Simulation summary

TiO(NO3)2 (titanyl nitrate) [C2/c, #15] by r2SCAN+rVV10 -> density 2.35 g/cm^3, energy above the lowest-energy combination of other phases 40 meV/atom, cohesion energy 4.60 eV per atom
AlPO4 (aluminum phosphate) [P1, #1] by DFT-r2SCAN -> density 2.58 g/cm^3, energy above the lowest-energy combination of other phases 370 meV/atom, cohesion energy 5.55 eV per atom; vs expt.: AlPO4 (rhombohedral): density 2.56 g/cm³ (298 K)
RuTlO3 [R-3, #148] by DFT-r2SCAN -> density 7.00 g/cm^3, energy above the lowest-energy combination of other phases -6 meV/atom, cohesion energy 4.43 eV per atom
Cu2Sb-type manganese aluminum germanide by DFT-r2SCAN -> density 5.74 g/cm^3, energy above the lowest-energy combination of other phases 24 meV/atom, DOS at E_F 0.30 per eV per atom; vs expt.: density 5.65 g/cm³ (tetragonal)
Pd11NiLa3Ca [Fmm2, #42] by DFT-r2SCAN -> density 9.76 g/cm^3, energy above the lowest-energy combination of other phases 74 meV/atom, cohesion energy 4.65 eV per atom, DOS at E_F 0.38 per eV per atom
Au2MoS4 [C2/m] by r2SCAN+rVV10 -> density 7.22 g/cm^3, energy above the lowest-energy combination of other phases 34 meV/atom, cohesion energy 4.15 eV per atom
W3TiSi2 [F222, #22] by DFT-r2SCAN -> density 12.48 g/cm^3, cohesion energy 6.66 eV per atom, DOS at E_F 0.629 per eV per atom
Re4La2SrO12 [R3, #146] by DFT-HSE06 -> density 8.47 g/cm^3, energy above the lowest-energy combination of other phases 71 meV/atom
Fe8NiZn3O16 [C2, #5] by r2SCAN+U -> density 5.27 g/cm^3, energy above the lowest-energy combination of other phases 30 meV/atom
ScSbS3 [R-3, #148] by r2SCAN+rVV10 -> density 3.75 g/cm^3, energy above the lowest-energy combination of other phases 94 meV/atom, cohesion energy 4.42 eV per atom
Sn2CaSe4F2 [C2/m, #12] by DFT-r2SCAN -> density 4.78 g/cm^3, energy above the lowest-energy combination of other phases 130 meV/atom, cohesion energy 3.84 eV per atom
Cr2SrLi2Se5 [C2/m, #12] by DFT-r2SCAN -> density 4.75 g/cm^3, energy above the lowest-energy combination of other phases 87 meV/atom, cohesion energy 3.74 eV per atom
PdFe5 [Cmmm, #65] by DFT-r2SCAN -> density 8.55 g/cm^3, energy above the lowest-energy combination of other phases 24 meV/atom, cohesion energy 4.59 eV per atom, DOS at E_F 0.54 per eV per atom
Cu2Ac2O5 [Pbam, #55] by r2SCAN+U -> density 9.06 g/cm^3, energy above the lowest-energy combination of other phases 5 meV/atom
CoMnAs [F-43m, #216] by DFT-r2SCAN -> density 7.37 g/cm^3, energy above the lowest-energy combination of other phases 83 meV/atom, cohesion energy 3.86 eV per atom, DOS at E_F 0.58 per eV per atom
ZnSrTe2 [P212121, #19] by DFT-r2SCAN -> density 4.62 g/cm^3, energy above the lowest-energy combination of other phases 152 meV/atom, cohesion energy 3.10 eV per atom